* magnesium molybdenum sulfide MgMo6S8 (P1): r2SCAN theoretical band gap 0.0 eV; vs lab value: MgMo6S8 (Chevrel, R-3): band gap 0 eV (a metal, no gap)
* Ta3V6Hg2B16 (R-3m): r2SCAN density 9.32 g/cm³, energy above competing phases 83 meV/atom, cohesive energy 6.28 eV/atom, states at Fermi level 0.38 per eV per atom